Ni3Au3Te8 (R-3m) / hybrid DFT (HSE06) / electronic density of states near the Fermi level (within about 0.4 eV) 0.502 states/eV per atom